Crystal  System  Theory  Remark  Ground-state QTAIM charge of C [e]  Bader charge of C with the core hole (hole charge included) [e]  ΔN_Bader of the adsorbate (core-hole state minus ground state, overestimates charge transfer)  Spread of initial-state C 1s binding-energy shifts over like sites (maximum minus minimum) [eV]
non-crystalline SiO₂ carrying 4.1 OH per nm² of surface  C atom (in a molecule with no bond to the surface; bonded to 3 H and C; one of 2 alike) of intact adsorbed SiMe3(NEt2), at a coverage of 0.69/nm²  r²SCAN on r²SCAN+rVV10 geometries  one small patch, and a learned potential made the glass; the surface is metastable, as it has a lower form; at best metastable, as a reacted form is lower  0.03  -1.10  0.05  0.25